{"compound": "rhombohedral ordered Mg₀.₅Zn₀.₅GeO₃", "space_group": "#146", "method": "LDA", "conduction-band effective mass [m_e]": 0.29}
{"compound": "orthorhombic AgPdO₂", "space_group": "#47", "method": "PBEsol", "K_0 [GPa]": 140}
{"compound": "tetragonal Ca₂AuAg", "space_group": "#123", "method": "LAK", "average volume per atom [A^3/atom]": 25.7}
{"compound": "NbCoPb", "space_group": "F-43m", "system": "on the lattice of NbIrPb", "method": "HSE06", "lowest zone-center optical phonon frequency (negative if imaginary) [1/cm]": 129.9}
{"compound": "InAl4AsPSb3", "space_group": "Cm", "method": "LC-ωPBE", "average volume per atom [A^3/atom]": 25.8}
{"compound": "NbO-type WN", "system": "biaxially strained by +1% in the (001) plane", "method": "OFR2", "electronic DOS in a window of about ±0.2 eV centered on the Fermi energy [states/eV per atom]": 0.288, "elastic strain energy [meV atom⁻¹]": 6.069, "mean biaxial stress (tension positive) [GPa]": 8.673}
{"compound": "trigonal ordered Rb₀.₅K₀.₅Se₀.₅S₀.₅", "space_group": "#156", "method": "PBEsol", "static refractive index n(0) averaged over directions": 1.874}
{"compound": "Ba2AuCu", "space_group": "R3m", "method": "HSE06", "heat of formation [eV per atom]": -0.39}
{"compound": "tetragonal ordered AgBr₀.₅I₀.₅", "space_group": "#101", "method": "HSE06+D3(BJ)", "remark": "doubtful: it relaxed to a cell whose proportions differ from the given one's by over 8%", "heat of formation [eV per atom]": -0.40}
{"compound": "monoclinic ordered ZnGe₀.₅Si₀.₅SbAs", "space_group": "#5", "method": "r²SCAN", "highest Γ-point phonon frequency of the simulation cell [1/cm]": 358.0, "energy relative to the composition-weighted average of Zn₂GeSiAs₄ and Zn₂GeSiSb₄ in their I4̄ forms [meV atom⁻¹]": 33.83}
{"compound": "monoclinic TiMoGeSi₃", "space_group": "#5", "method": "PET-OMat-S (machine-learned potential)", "K_0 [GPa]": 164}
{"compound": "monoclinic SnPtSe₄", "space_group": "#10", "method": "r²SCAN", "electronic DOS in a window of about ±0.2 eV centered on the Fermi energy [states/eV per atom]": 0.325}
{"compound": "tetragonal CuPN₂", "space_group": "#122", "method": "HSE06", "calculated E_g [eV]": 3.29}
{"compound": "trigonal ordered In₀.₅Al₁.₅NAs", "space_group": "#156", "system": "at 10 GPa", "method": "PET-MAD-S 1.6 (machine-learned potential)", "lowest zone-center optical phonon frequency (negative if imaginary) [1/cm]": 51.22}
{"compound": "tetragonal MgHfBi", "space_group": "#129", "method": "PET-OMat-S (machine-learned potential)", "K_0 [GPa]": 60}
{"compound": "orthorhombic Ta₂NbV₃Mn₆", "space_group": "#65", "system": "biaxially strained by +2% in the (010) plane", "method": "r²SCAN", "average volume per atom [A^3/atom]": 13.2}
{"compound": "FeCo2NiN", "space_group": "P4/mmm", "method": "rVV10", "magnetic moment [μB per atom]": 1.20}
{"compound": "monoclinic PoTeSe₄", "space_group": "#10", "system": "shear strain of +3.6% between the [100] and [010] directions", "method": "rVV10", "elastic strain energy [meV atom⁻¹]": 2.794, "tangential stress [GPa]": 0.845}
{"compound": "hexagonal InGaO3", "space_group": "P63/mmc", "system": "-2.25% uniaxial strain along [11-20], other dimensions held", "method": "r²SCAN", "mean NN distance [Å]": 1.971, "minimum distance from In to its nearest neighbors [Å]": 2.166, "maximum first-shell In–neighbour separation r_max [Å]": 2.183}
{"compound": "hexagonal KBeP", "space_group": "#187", "method": "PBEsol", "average volume per atom [A^3/atom]": 20.4}
{"compound": "cubic Ca₃GeO₅", "space_group": "#215", "method": "MACE-MPA-0 (machine-learned potential)", "heat of formation [eV per atom]": -2.70}
{"compound": "RaMg2Se3", "space_group": "Immm", "method": "PBEsol", "average volume per atom [A^3/atom]": 26.6}
{"compound": "C49 ZrSi₂", "method": "LAK", "electronic DOS in a window of about ±0.2 eV centered on the Fermi energy [states/eV per atom]": 0.228}
{"compound": "rhombohedral La₂InFeO₆", "space_group": "#148", "method": "HSE06", "remark": "not the ground state", "calculated E_g [eV]": 3.37}
{"compound": "orthorhombic MgRuAl", "space_group": "#47", "method": "HISS", "calculated E_g [eV]": 0.00}
{"compound": "hexagonal Ni₂Ge", "space_group": "#194", "system": "biaxially strained by -1% in the (112̄0) plane", "method": "HSE06", "lowest zone-center optical phonon frequency (negative if imaginary) [1/cm]": 96.19}
{"compound": "tetragonal Zn₃Ir", "space_group": "#139", "method": "HSEsol", "calculated E_g [eV]": 0.00}
{"compound": "Pt4CuAl3", "space_group": "P4/mmm", "method": "r2SCAN+rVV10", "calculated E_g [eV]": 0.00}
{"compound": "RhAsSe", "space_group": "P213", "system": "+1.5% biaxial strain in the (111) plane, other dimensions held", "method": "r²SCAN", "total (electronic + ionic) dielectric constant": 23.2}
{"compound": "tetragonal BeCu₂SiS₄", "space_group": "#121", "system": "biaxially strained by +3% in the (100) plane", "method": "PBEsol", "lowest zone-center optical phonon frequency (negative if imaginary) [1/cm]": 103.7, "average high-frequency dielectric constant": 7.537, "static refractive index n(0) averaged over directions": 2.745}
{"compound": "orthorhombic TaMoIrPt", "space_group": "#47", "method": "r²SCAN", "electrical resistivity at 300 K [μΩ·cm]": 9.0}
{"compound": "zeta′-Au₅Sn", "system": "uniaxial strain ε = +1.5% along [0001]", "lab value": "unstrained Au5Sn (R32): band gap 0 eV (a metal, no gap)", "method": "PBEsol", "calculated E_g [eV]": 0.00}